First-principles data

compound	system	functional	remark	segregation energy from the film's middle (negative if favorable) [eV per Lu]
a free-standing (001) film of 6 cation layers cut from monoclinic (P21/c) HfO2	2×1 cell, bare, doped with 2 Lu for Hf and 1 O vacancy per 53 Å² cell, dopants in the outermost cation layer	r2SCAN+rVV10	this method missed its lab check	-0.928